First-principles data

MgO in Fm3̄m, sodium–hydrogen defect pair (Na_{Mg}–Hᵢ), charge 0, Cs symmetry, local vibrational mode: the 3rd highest of 3, a bend or wag of H across its bond to O by r2SCAN => share of the mode's kinetic energy (on the defect's H) 0.84, share of the mode's kinetic energy (on a Mg 2.00 Å from the defect's H, the higher in share of 2 such) 0.05, share of the mode's kinetic energy (on a Mg 2.00 Å from the defect's H, the lower in share of 2 such) 0.05, angle of the motion from a ⟨110⟩ direction (for the defect's H) 0 degrees
monoclinic HfO2 in P21/c, C on O's site next to Sc on Hf's site, charge 0, at a 3-fold site of O, C1 symmetry, local vibrational mode: the only one, mainly a stretch of O-C by r2SCAN => share of the mode's kinetic energy (on the defect's C) 0.67, share of the mode's kinetic energy (on an O 1.40 Å from the defect's C) 0.32
zinc-blende GaP, silicon–hydrogen defect pair (Si_{Ga}–Hᵢ), charge 0, C3v symmetry, local vibrational mode: the highest of 4, mainly a stretch of Si-H by r2SCAN => share of the mode's kinetic energy (on the defect's H) 0.97, share of the mode's kinetic energy (on the defect's Si) 0.03, angle of the motion from a ⟨111⟩ direction (for the defect's H) 0 degrees
c-In₂O₃, silicon–titanium defect pair (Si_{In}–Ti_{In}), charge +2, C1 symmetry, local vibrational mode: the 5th highest of 5 found about its light atoms by r2SCAN => share of the mode's kinetic energy (on a nearby Ti) 0.03
bixbyite Sc₂O₃, hydrogen–hydrogen defect pair (Hᵢ–Hᵢ), charge 0, C1 symmetry, local vibrational mode: the 2nd highest of 4, a rattling of H2 mixed with its rotation, which is far from harmonic by r2SCAN (remark: the structure may be metastable in r2SCAN) => share of the mode's kinetic energy (on the other of the defect's two H) 0.85, share of the mode's kinetic energy (on one of the defect's two H) 0.13, angle of the motion from a ⟨110⟩ direction (for the other of the defect's two H) 24 degrees
diamond-cubic Ge, fluorine–fluorine defect pair (Fᵢ–Fᵢ), at the measured lattice, charge 0, C2h symmetry, local vibrational mode: the highest of 4, shared by the defect's F and F by r2SCAN (remark: the cell may be too small) => share of the mode's kinetic energy (on one of the defect's two F) 0.49, share of the mode's kinetic energy (on the other of the defect's two F) 0.49, angle of the motion from a ⟨111⟩ direction (for the other of the defect's two F) 20 degrees
zinc-blende SiGe, fluorine–oxygen defect pair (Fᵢ–Oᵢ), an ordered alloy, charge +1, Cs symmetry, local vibrational mode: the 5th highest of 5, in a phonon gap by r2SCAN => share of the mode's kinetic energy (on the defect's O) 0.27, share of the mode's kinetic energy (on a Si 1.61 Å from the defect's O) 0.23, share of the mode's kinetic energy (on the defect's F) 0.14, share of the mode's kinetic energy (on a nearby Ge, the higher in share of 2 such) 0.10, share of the mode's kinetic energy (on a nearby Ge, the lower in share of 2 such) 0.10, share of the mode's kinetic energy (on a Ge 1.84 Å from the defect's O) 0.04
theta-Al₂O₃ in C2/m, vacancy–hydrogen defect pair (Va_{O}–Hᵢ), charge +1, at a 3-fold site of O, Cs symmetry, local vibrational mode: the only one, mainly a stretch of Al-H by r2SCAN (remark: the H fills the vacancy) => share of the mode's kinetic energy (on the defect's H) 0.97
wurtzite GaN in P63mc, B on Ga's site next to P on N's site, charge 0, Cs symmetry, local vibrational mode: the 6th highest of 7, in a phonon gap by r2SCAN => share of the mode's kinetic energy (on the defect's B) 0.21, share of the mode's kinetic energy (on an N 1.65 Å from the defect's B) 0.20, share of the mode's kinetic energy (on an N 1.64 Å from the defect's B, the higher in share of 2 such) 0.13, share of the mode's kinetic energy (on an N 1.64 Å from the defect's B, the lower in share of 2 such) 0.12, share of the mode's kinetic energy (on a P 1.96 Å from the defect's B) 0.12, share of the mode's kinetic energy (on a nearby Ga) 0.04
cubic ZnTe, nitrogen at the tellurium position (N_{Te}), charge -1, Td symmetry, local vibrational mode: the highest of 2, 3-fold degenerate by r2SCAN => share of the mode's kinetic energy (on the defect's N) 0.92
HfZrO4 in Pc, Si on Hf's site next to interstitial O, polar orthorhombic phase, Hf and Zr in alternate (001) planes, charge -2, at a 3-fold site of O, C1 symmetry, local vibrational mode: the 3rd highest of 3 found about its light atoms, mostly of atoms other than the defect's O and Si by r2SCAN (remark: may lie within the host's longitudinal optical band) => share of the mode's kinetic energy (on an O 2.44 Å from the defect's O) 0.38, share of the mode's kinetic energy (on a nearby O, the higher in share of 2 such) 0.16, share of the mode's kinetic energy (on a nearby O, the lower in share of 2 such) 0.07, share of the mode's kinetic energy (on an O 1.69 Å from the defect's Si) 0.06, share of the mode's kinetic energy (on the defect's Si) 0.04, share of the mode's kinetic energy (on an O 1.67 Å from the defect's Si) 0.02
cubic InP in F4̄3m, phosphorus–vacancy defect pair (P_{In}–Va_{In}), charge -1, Cs symmetry, local vibrational mode: the 10th highest of 10 found about its light atoms, in a phonon gap by r2SCAN (remark: further local modes may be missing) => share of the mode's kinetic energy (on the defect's P) 0.24, share of the mode's kinetic energy (on a P 2.29 Å from the defect's P, the higher in share of 2 such) 0.15, share of the mode's kinetic energy (on a P 2.29 Å from the defect's P, the lower in share of 2 such) 0.11, share of the mode's kinetic energy (on a P 2.28 Å from the defect's P) 0.11, share of the mode's kinetic energy (on a P 2.19 Å from the defect's P) 0.10, angle of the motion from a ⟨100⟩ direction (for the defect's P) 9 degrees
2H-WSe₂, oxygen–hydrogen defect pair (O_{Se}–Hᵢ), 2H polytype, at the measured lattice, charge +1, C3v symmetry, local vibrational mode: the 2nd highest of 4, a bend or wag of H across its bond to O, 2-fold degenerate by r2SCAN => share of the mode's kinetic energy (on the defect's H) 0.88, share of the mode's kinetic energy (on the defect's O) 0.12
zinc-blende AlAs in F4̄3m, vacancy–hydrogen defect pair (Va_{As}–Hᵢ), charge 0, C2v symmetry, local vibrational mode: the 5th highest of 7, mostly of atoms other than the defect's H, in a phonon gap by r2SCAN (remark: the cell may be too small; may depend on the cell's size and k-points) => share of the mode's kinetic energy (on a nearby Al, the higher in share of 2 such) 0.21, share of the mode's kinetic energy (on a nearby Al, the lower in share of 2 such) 0.19, share of the mode's kinetic energy (on an Al 1.84 Å from the defect's H) 0.17, share of the mode's kinetic energy (on an Al 1.83 Å from the defect's H) 0.14
2H-WS₂, carbon–nitrogen defect pair (C_{S}–N_{S}), 2H polytype, at the measured lattice, charge -1, C3v symmetry, local vibrational mode: the 2nd highest of 4, shared by the defect's C and N by r2SCAN => share of the mode's kinetic energy (on the defect's C) 0.58, share of the mode's kinetic energy (on the defect's N) 0.37, angle of the motion from the c axis (for the defect's C) 0 degrees
2H-AlN, carbon–hydrogen defect pair (C_{N}–Hᵢ), charge +4, C1 symmetry, local vibrational mode: the 4th highest of 4, mainly a stretch of N-C by r2SCAN (remark: the structure may be metastable in r2SCAN; may lie within the host's longitudinal optical band) => share of the mode's kinetic energy (on the defect's C) 0.48, share of the mode's kinetic energy (on an N 1.50 Å from the defect's C) 0.34, share of the mode's kinetic energy (on an Al 1.90 Å from the defect's C) 0.04, angle of the motion from the c axis (for the defect's C) 17 degrees
zincite (ZnO), silver–aluminum defect pair (Ag_{Zn}–Al_{Zn}), charge +1, C1 symmetry, local vibrational mode: the 3rd highest of 8 by r2SCAN => share of the mode's kinetic energy (on the defect's Al) 0.38, share of the mode's kinetic energy (on an O 1.80 Å from the defect's Al, the higher in share of 2 such) 0.30, share of the mode's kinetic energy (on an O 1.80 Å from the defect's Al, the lower in share of 2 such) 0.24, angle of the motion from the c axis (for the defect's Al) 31 degrees
cubic Y2O3 in Ia-3, Si on Y's site, charge +2, C1 but nearly C2 symmetry, local vibrational mode: the 2nd highest of 4 by r2SCAN => share of the mode's kinetic energy (on the defect's Si) 0.38, share of the mode's kinetic energy (on an O 1.69 Å from the defect's Si, the higher in share of 2 such) 0.32, share of the mode's kinetic energy (on an O 1.69 Å from the defect's Si, the lower in share of 2 such) 0.15, share of the mode's kinetic energy (on an O 1.68 Å from the defect's Si, the higher in share of 2 such) 0.06, share of the mode's kinetic energy (on an O 1.68 Å from the defect's Si, the lower in share of 2 such) 0.03, angle of the motion from a ⟨110⟩ direction (for the defect's Si) 14 degrees
diamond (C), tin–carbon defect pair (Sn_{C}–Cᵢ), charge +1, Cs symmetry, local vibrational mode: the 3rd highest of 4 found about its light atoms, mostly of atoms other than the defect's C by r2SCAN (remark: the defect has a further local mode, which wasn't calculated) => share of the mode's kinetic energy (on a C 1.31 Å from the defect's C) 0.28, share of the mode's kinetic energy (on a nearby C, the higher in share of 2 such) 0.17, share of the mode's kinetic energy (on a nearby C, the lower in share of 2 such) 0.12, share of the mode's kinetic energy (on a C 1.37 Å from the defect's C) 0.04